We ran r2SCAN meta-GGA on Sr₂(CN₂)ICl in Cm, #8 and found that its E_hull is 15 meV atom⁻¹, its energy of cohesion is 4.93 eV per atom, its density is 3.56 g/cc and its E_form (SOC) is -1.597 eV per atom.